Computed values

| compound | symmetry | system | functional | result |
|---|---|---|---|---|
| zinc-blende AlP | F-43m | interstitial F | HSE06 hybrid DFT | nearest-neighbour F–Al distance, charge state +1 1.75 Å; nearest-neighbour F–Al distance, charge state -1 2.08 Å |
| AlSb | F-43m | interstitial F | DD-RSH-CAM | nearest-neighbour F–Al distance, charge state +1 1.70 Å; nearest-neighbour F–Al distance, charge state -1 1.92 Å |
| aluminum arsenide | - | F-for-As substitution (F(As)) | HSE06 hybrid DFT | nearest-neighbour F–Al distance, charge state +2 1.92 Å; magnitude of the F displacement from its lattice site for defect charge +2 0.92 Å; nearest-neighbour F–Al distance, charge state 0 1.87 Å; magnitude of the F displacement from its lattice site for defect charge 0 1.27 Å |